r2SCAN ΔSCF on r2SCAN+rVV10 geometries run on β-Si3N4(0001) surface with 6.0 NH2 and 6.0 NH groups per nm², F atom (bonded to N of the surface) of reacted ClF3 (split into ClF2 (with no bond to the surface) and F (on N)), adsorbed at a surface density of 0.67 × 10¹⁴ per cm² (remark: not checked against measurements; other products may be lower) finished: initial-state part of the F 1s shift (relative to F bonded to Cl in gaseous ClF3, the mean over its unlike such atoms) = -0.66 eV